At the GGA-PBEsol level, Ti₄EuBa₃O₁₀ [I4/mmm] shows a ρ of 6.144 g/cm^3, a ⟨d_NN⟩ of 2.131 angstrom, a length of lattice vector a of 5.560 angstrom, a lattice constant c of 16.01 angstrom, an average distance between Ba and its 8 nearest neighbours of 2.793 angstrom and an average distance between Eu and its 8 nearest neighbours of 2.796 angstrom. According to GGA-PBEsol, a (010) slab of Al₅Co₆Ti [Cmmm] (slab thickness = 6.0 Å) has a calculated E_g of 0.00 eV. According to GGA-PBEsol, a neutral Ba vacancy defect in Sn₂Zn₂CaBa [P3̄m1] (cell size N_atoms = 24) (remark: doubtful: it relaxed to a cell whose proportions differ from the given one's by over 8%) has a near-Fermi-level density of states (DOS, window half-width ≈ 0.4 eV) of 0.346 states/eV per atom. According to r²SCAN, a K dopant on a Ba site in TaBaSe₃ [P6₃/mmc] (1 out of 6) has a length of lattice vector a of 7.243 angstrom, a lattice constant c of 5.925 angstrom, a doped-site bond distance d_avg, averaged over the 12 nearest neighbours of 3.636 angstrom and a volume change per atom of 0.856 %. According to LDA, a Sr dopant on a Ba site in ZnLa₂BaO₅ [I4/mcm] (1 out of 4) (remark: doubtful: it includes the strain energy of another functional's geometry) has a substitution energy of 0.28 eV. According to GGA-PBEsol, Sc₂SbSe [Pmmn] (remark: without LO-TO splitting) has a highest-frequency Γ mode without LO–TO splitting of 274 cm⁻¹. According to r2SCAN+D3(BJ), a sheet of RhSb₃S₈ [R3̄m] (layer number N = 1) has a cleaving energy of 0.36 J/m^2. At the GGA-PBEsol level, a sheet of SnW₂Te₄Se₂ shows a calculated E_g of 0.00 eV. At the r²SCAN level, a (101̄0) slab of SnCo₃Nb₂ [P6₃/mmc] (slab thickness = 4.3 Å) (remark: doubtful) shows an electron spin polarization in an energy window around E_F of -31.03 %. At the PET-OMAD-S (machine-learned potential) level, a neutral Bi vacancy defect in Bi₂CuTi₄ [C2/c] (28-atom supercell, referenced to the pure elements) shows an E_form of 3.07 eV. According to r²SCAN, a neutral As vacancy defect (site 2 of 3) in Cu₃AgSr₂As₄ [P4̄m2] (30-atom supercell, referenced to the pure elements) has an E_form of 0.57 eV. At the HSE06 level, a (010) slab of TlAgS [Pnma] (slab thickness = 8.7 Å) shows an ionization energy of 5.48 eV. At the HSE12s level, Ir₅Fe [Cm] shows a magnetization M of 0.93 μB per atom. According to r²SCAN, the (001) surface of UTcC2 [Pnma] (5.5 Å film) has a ⟨d_NN⟩ of 2.062 angstrom, a geometric slab thickness excluding atomic radii of 4.768 angstrom and a shortest interatomic distance of 1.912 angstrom. According to LDA, FeCrNb₄B₄ [P4/m] has a near-Fermi-level density of states (DOS, window half-width ≈ 0.4 eV) of 0.454 states/eV per atom, an electron spin polarization in an energy window around E_F of 20.65 %, a G_H of 185.7 GPa, an E_VRH of 457.0 GPa, a maximum phonon frequency at Γ (simulation cell) of 714.4 cm⁻¹ and a maximum site-projected spin moment of 1.473 Bohr magnetons. At the r²SCAN level, a neutral Ba vacancy defect (11-fold site) in YBa₂B₂O₆Cl [P2₁/m] (cell size N_atoms = 48) shows a total magnetization of the cell of 2 Bohr magnetons and a maximum site-projected spin moment of 0.248 Bohr magnetons. At the r²SCAN level, Al₂CuIrRu₂ [P4/mmm] shows a calculated E_g of 0.00 eV. At the r²SCAN level, a neutral Si vacancy defect (site 1 of 4) in Ge₅Si₂ [Cm] (cell size N_atoms = 42) shows an average outward displacement of the defect's nearest neighbors of -0.220 angstrom and a greatest distance moved by any host atom of 0.350 angstrom. According to vdW-DF-cx, ZnCd₅S₅Te [Cm] has a calculated largest E_g near the Fermi energy of 0.567 eV and a calculated highest occupied to lowest unoccupied eigenvalue gap of 0.567 eV. At the GGA-PBEsol level, BiIn₃Au₉Sb₂ [R3] shows a cell volume per atom of 21.9 Å³ per atom. According to GGA-PBEsol, the (110) surface of Ti2CoCu [Fm-3m] (8.4 Å film) has a surface formation energy of 1.84 J/m^2. According to HSE06, the (11-20) surface of IrCo4Ag3 [P3m1] (5.3 Å film) has a calculated E_g of 0.00 eV. According to mBEEF, a neutral V vacancy in AgVF6 [C2/m] (32-atom cell) has a total magnetization of the cell of 3 Bohr magnetons and a maximum site-projected spin moment of 0.523 Bohr magnetons. According to SevenNet-0 (machine-learned potential), a neutral Ga-on-As antisite (site 2 of 6) in Ga₄In₃PAs₆ [P1] (28-atom supercell, referenced to the pure elements) has an E_form of 1.12 eV.